Computed values

Crystal	Symmetry	Method	Remark	Highest zone-center phonon [cm⁻¹]
AgCu₄Sc	No. 216	DFT-r2SCAN	without LO-TO splitting	318